DFT results

the gas-phase protolysis TaF5 + CH3C(O)OH → Ta(CH3C(O)O)F4 + HF
functional: ωB97M-V//ωB97X-D3(BJ)
remark: this method missed its lab check on activation energies; the saddle lies below the separated products
ΔH‡(298 K) relative to separated reactants on the singlet surface: -24.2 kJ mol⁻¹